DFT results

When the gas-phase reaction CH3CH2CHCH2 → CH2CHCH2 + CH3 is calculated with optB88-vdW//PBE0-D3(BJ), the ΔH_298K of reaction is 293.2 kJ mol⁻¹.
We ran CCSD(T)//ωB97X-D3(BJ) on the gas-phase ion-pair formation e⁻ + TeH(OMe) → Te(OMe)⁺ + H⁻ + e⁻ (remark: not checked against measurements) and found that its thermochemical threshold at 0 K is 10.21 eV.
We ran LAK + Landauer transport on H at the Σ5 (310)[001] symmetric tilt grain boundary in fcc Cu (interstitial, 1.24 solute atoms per nm²) (remark: the same calculation in r2SCAN missed its lab check on pure metals' clean boundaries; may not be converged) and found that its ΔRA relative to the clean boundary is 0.021 fΩ m², its Sharvin-corrected specific resistance is 0.178 fΩ m², its mean reflection coefficient for electrons is 16.9 % and its Landauer conductance per unit cross-sectional area is 0.9485 ×10¹⁵ S/m².
We ran rev-vdW-DF2 on the band of the bend of OH bonded to Si (mixed with the Si-O stretch of OH bonded to Si; motion of the slab's own bonds; the lower in wavenumber of 2 such; one mode per cell) at the reacting site before the step O-H* + SiCl4 → O-SiCl3* + HCl on amorphous SiO2 with a surface OH density of 4.1 nm⁻² (in-plane cell area of 1.5 nm²) (remark: such values missed their lab check in r2SCAN+rVV10; one small patch, and a learned potential made the glass; less sure, as it couples to atoms that were held) and found that its ω_harm is 817 cm-1.
We ran RPBE on r2SCAN geometries on Al_{Ti} in TiN (titanium mononitride) (space group Fm-3m) (remark: not checked against measurements) and found that its heat of solution of aluminum (references: bulk Al and bulk Ti) is 1.58 eV.
When SiMe3Cl adsorbed on β-Si3N4(0001) with 6.0 OH and 6.0 NH per nm² (adsorbed without dissociation, 0.67/nm²) is calculated with rev-vdW-DF2//r2SCAN+rVV10 (remark: not checked against measurements; the surface is metastable, as it has a lower form), the adsorption energy (negative if bound) is -0.40 eV.
When a surface O atom (bonded to 2 Hf, and to Hf of the adsorbate; 0.7 Å below the adsorbate-free surface's top heavy atom) beside the adsorbed product of the step O-H* + O-Hf(NEtMe)3* → (O)2Hf(NEtMe)2* + HNEtMe (earlier: Hf(NEtMe)4 binds at O-H and loses NEtMe as HNEtMe) on hydroxyl-covered monoclinic HfO2(-111) with OH densities of 2.3 nm⁻² (terminal) and 2.3 nm⁻² (bridging) (θ = 0.76 nm⁻²) is calculated with r2SCAN on r2SCAN+rVV10 geometries (remark: the product may have lower forms), the ground-state q_Bader(O) is -1.31 e and the QTAIM charge of O in the presence of the core hole, including the hole's charge is -0.79 e.
We ran r2SCAN+rVV10 on Rh(111) with adsorbed XeF2 and no other surface species or termination layer (coverage 1.01 per nm², reacted: split into Xe (on Rh) and 2 × F (on Rh), 2 Xe-F bonds opened) and found that its adsorbate Bader charge (all original atoms) is -1.21 e and its Φ(with adsorbate) − Φ(without adsorbate) is -0.18 eV.
When an O atom (bonded to 2 In and 1 Zn; 3.79 Å from the defect) at interstitial H (charge -1; as a hydroxyl; nearest metals Ga at 2.4 Å, Ga at 2.5 Å, Ga at 2.7 Å, In at 2.8 Å and Ga at 2.9 Å) in amorphous InGaZnO4 is calculated with r²SCAN (remark: such values missed their lab check; a learned potential made the glass; it may ionize in a larger cell; metals trap two of the electrons, and in HSE06 such forms are almost never as stable as charge +1), the ¹⁷O quadrupolar coupling constant C_Q is 4.76 MHz and the η_Q is 0.46.
We ran harmonic transition-state theory on r2SCAN+rVV10//rev-vdW-DF2 on the decomposition of surface-bound N2O to surface-bound N2 and oxygen adatom on Ir(111) (remark: the same calculation in rev-vdW-DF2 missed its lab check on barriers) and found that its log10 of the rate constant of the forward reaction in s⁻¹ at 200 °C is 12.7, its log10 of the rate constant of the forward reaction in s⁻¹ at 300 °C is 12.8, its log10 of the rate constant of the forward reaction in s⁻¹ at 400 °C is 12.9, its common logarithm of the rate constant of the back reaction in s⁻¹ per site, at 300 °C and unit coverages is -9.4 and its log10 of the reactive uptake coefficient per gas-surface collision at T = 300 °C is 0.0.
We ran harmonic transition-state theory on r2SCAN+rVV10//rev-vdW-DF2 on the elementary step SiCl2N(C(CH3)(NCH3))(CH3)* → SiCl2* + Me-amd* on NiSi(111) with mixed Ni/Si termination (Me-amd: N,N'-dimethylacetamidinate) (remark: the same calculation in rev-vdW-DF2 missed its lab check on barriers) and found that its log10 of the rate constant of the forward reaction in s⁻¹ at 200 °C is 6.7, its log10 of the rate constant of the forward reaction in s⁻¹ at 300 °C is 7.9, its log10 of the rate constant of the forward reaction in s⁻¹ at 400 °C is 8.8 and its common logarithm of the rate constant of the back reaction in s⁻¹ per site, at 300 °C and unit coverages is 4.6.
We ran r2SCAN-D4/SMD//B3LYP-D4 on the Si-C bond-breaking step in wet etching of low-k SiCOH (modeled by the Si(OSiH3)3-CH3 cluster) by H3PO4 in water (3 additional explicit water molecules, 1 M etchant, direct pathway without adduct formation) (remark: this method missed its lab check) and found that its Gibbs energy change ΔG for forming the prereaction complex from the separated reactants at 25 °C is 26.8 kJ mol⁻¹, its Gibbs energy of the transition state relative to the separated reactants (Si-O forms, Si-C breaks and 2 H transfers, 25 °C) is 175.5 kJ/mol and its ΔG of the product complex vs. separated reactants (25 °C) is -73.1 kJ mol⁻¹.
We ran rev-vdW-DF2//r2SCAN+rVV10 on the removal of one surface atom as SiBr4(g) on initially bare Si(100), with buckled dimers (p(2×2)), after adsorbing 5.1 Br per nm² (1.18 nm² cell) (remark: not checked against measurements; an upper bound) and found that its minimum removal energy over the sites sampled, any ligands coming from the surface is 5.83 eV.
When SiMe2Cl2 adsorbed on hydroxylated monoclinic ZrO2(-111), with 4.5 bridging OH per nm² (coverage 0.75 per nm², intact) is calculated with r2SCAN+rVV10 (remark: partly dissociated, with a bond stretched by over 18%; at best metastable, as a reacted form is lower in r2SCAN+rVV10; a bond of the surface opens), the Q_Bader(adsorbate), net is 0.09 e and the vacuum level shift upon adsorption is 0.56 eV.
When copper at the (11-24)[1-100] symmetric tilt grain boundary in hcp ruthenium (most energetically favourable site, 1 impurity atom per 0.65 nm²) is calculated with r²SCAN, the distance from the Cu solute to the nearest Ru atom is 2.72 Å, the net Bader charge of the Cu solute is 0.07 e and the Voronoi volume V_V of solute Cu is 15.6 Å3.
We ran scalar-relativistic Hartree-Fock on an isolated system of one neutral zinc atom and one neutral molybdenum atom (pair energy minus the sum of the isolated-atom energies, lowest state found) (remark: not checked against measurements) and found that its pair potential V(r) at r = 2.2 Å is 1.779 eV, its pair potential V(r) at r = 2.4 Å is 0.864 eV and its pair potential V(r) at r = 2.6 Å is 0.410 eV.